DFT results

With rev-vdW-DF2, we obtain for the band of the Si-H stretch of SiH bonded to three Si (one mode per cell) at the reacting site before the step Si-H* + HfCl4 → Si-HfCl3* + HCl on H-passivated Si(111) surface with one H bonded to each top-layer Si (in-plane cell area of 1.2 nm²) a harmonic wavenumber of 2070 cm-1. With r²SCAN+rVV10, we obtain for the band of the Ge-H stretch of GeH bonded to three Ge (one mode per cell) at the reacting site before the step AsH3(g) → AsH2* + H* (at two bonded surface atoms (bare Ge and bare Ge)) on otherwise hydrogen-covered germanium (110) face (in-plane cell area of 1.4 nm²) a harmonic wavenumber of 2020 cm-1, an anharmonic wavenumber (Morse estimate) of 1939 cm-1 and a harmonic wavenumber with D in place of H of 1438 cm-1.